Formula & Space group & Functional & Mean Bader basin volume (Ba) [Å³] & Mean Bader basin volume (Sn) [Å³] \\
\hline
BaSn4 & Cmcm & r2SCAN & 26.9 & 31.6 \\